{"formula": "O6PbRaTe", "sg": "P312, no. 149", "case": "(11-20) facet, thickness t = 8.3 Å", "xc": "GAM", "E_vac − E_CBM [eV]": 5.15}
{"formula": "potassium palladium telluride (K2Pd3Te4)", "sg": "Fmmm, no. 69", "case": "(001) facet, thickness t = 13.5 Å", "xc": "optB88-vdW", "E_vac − E_CBM [eV]": 3.37}
{"formula": "GaAl2Te3", "sg": "C2/m", "case": "sheet, 2 layers", "xc": "DFT (LDA)", "E_vac − E_CBM [eV]": 3.39}
{"formula": "Al2BGaP4", "sg": "P3m1, no. 156", "case": "(11-20) facet, thickness t = 3.7 Å", "xc": "DFT (r2SCAN)", "E_vac − E_CBM [eV]": 3.84}
{"formula": "tellurium dioxide", "sg": "Fdd2, no. 43", "case": "(010) facet, thickness t = 13.2 Å", "xc": "PBEsol+D3(BJ)", "E_vac − E_CBM [eV]": 2.21}
{"formula": "BGa2N3", "sg": "Imm2, no. 44", "case": "(100) facet, thickness t = 7.4 Å", "xc": "DFT (r2SCAN)", "E_vac − E_CBM [eV]": 3.47}
{"formula": "perovskite yttrium scandate", "case": "(001) facet, thickness t = 8.1 Å", "xc": "TM", "E_vac − E_CBM [eV]": 2.39}
{"formula": "cerium monosilicide", "sg": "Pnma, no. 62", "case": "(010) facet, thickness t = 3.8 Å", "xc": "r2SCAN+SOC", "E_vac − E_CBM [eV]": 2.68}
{"formula": "molybdenum dioxide", "case": "(111)-oriented slab, thickness t ≈ 8 Å", "xc": "MGGAC", "E_vac − E_CBM [eV]": 4.11}
{"formula": "CsMgBr3", "sg": "P63/mmc", "case": "(10-10) surface, 6.5 Å film", "xc": "DFT (r2SCAN)", "E_vac − E_CBM [eV]": 0.95}
{"formula": "barium bismuth oxide (Ba4Bi2O)", "sg": "I4mm, no. 107", "case": "(100) facet, thickness t = 10.4 Å", "xc": "DFT-PBEsol", "E_vac − E_CBM [eV]": 1.95}
{"formula": "N2SeZr2", "sg": "P63/mmc, no. 194", "case": "(10-11) facet, thickness t = 12.2 Å", "xc": "DFT (r2SCAN)", "E_vac − E_CBM [eV]": 4.39}
{"formula": "cesium calcium iodide (Cs2CaI4)", "sg": "I4/mmm, no. 139", "case": "(100) facet, thickness t = 12.1 Å", "xc": "DFT-PBEsol", "E_vac − E_CBM [eV]": 1.77}
{"formula": "ordered MgSe0.5Te0.5", "sg": "R3m, no. 160", "case": "(11-20) facet, thickness t = 10.9 Å", "xc": "HSE12", "E_vac − E_CBM [eV]": 3.06}
{"formula": "Al5As4N", "sg": "Cm, no. 8", "case": "(010) facet, thickness t = 7.7 Å", "xc": "WC", "E_vac − E_CBM [eV]": 4.07}
{"formula": "ordered Ge0.4Si0.6", "sg": "C2/c, no. 15", "case": "(110) facet, H-terminated 4.7 Å slab", "xc": "MS-PBEl", "E_vac − E_CBM [eV]": 2.47}